{"compound": "GeF2", "space_group": "Pnma", "method": "r2SCAN+rVV10", "distance to the next valence band [eV]": 0.00}
{"compound": "RhCdAgCl₆", "space_group": "P3̄1c", "method": "r2SCAN meta-GGA", "distance to the next valence band [eV]": 0.00}
{"compound": "Ca₂BaSbP", "space_group": "P4mm", "method": "r2SCAN+rVV10", "distance to the next valence band [eV]": 0.00}
{"compound": "HgTlLiTe₂", "space_group": "C2/m", "method": "r2SCAN+rVV10", "distance to the next valence band [eV]": 0.02}
{"compound": "Rb2NaBi", "space_group": "P63/mmc", "method": "r2SCAN+rVV10", "distance to the next valence band [eV]": 0.00}
{"compound": "FrNO₂", "space_group": "P3₁21", "method": "r2SCAN meta-GGA", "distance to the next valence band [eV]": 0.07}
{"compound": "C₅H₆N₆", "space_group": "P2/c", "method": "r2SCAN+rVV10", "distance to the next valence band [eV]": 0.00}
{"compound": "cubic double perovskite Sr2MgTeO6", "space_group": "Fm-3m", "method": "r2SCAN meta-GGA", "distance to the next valence band [eV]": 0.00}
{"compound": "Ba4Tb2Cd3S10", "space_group": "Cmc21", "method": "r2SCAN+rVV10", "distance to the next valence band [eV]": 0.00}
{"compound": "C₁₃H₁₀O₅", "space_group": "P1̄", "method": "r2SCAN+rVV10", "distance to the next valence band [eV]": 0.00}
{"compound": "Tm₁₁Cs₃Te₁₈", "space_group": "C2/m", "method": "r2SCAN+rVV10", "distance to the next valence band [eV]": 0.00}
{"compound": "PbAgBrCl₂", "space_group": "P2₁/m", "method": "r2SCAN+rVV10", "distance to the next valence band [eV]": 0.02}
{"compound": "C₁₄H₁₂Cl₂Cu₂N₆", "space_group": "C2/c", "method": "r2SCAN+rVV10", "distance to the next valence band [eV]": 0.00}
{"compound": "BaNa₂As₄", "space_group": "C2/c", "method": "r2SCAN+rVV10", "distance to the next valence band [eV]": 0.30}
{"compound": "BaSrPdO3", "space_group": "Imm2", "method": "r2SCAN meta-GGA", "distance to the next valence band [eV]": 0.08}
{"compound": "CsHf2(PO4)3", "space_group": "R-3c", "method": "r2SCAN meta-GGA", "distance to the next valence band [eV]": 0.00}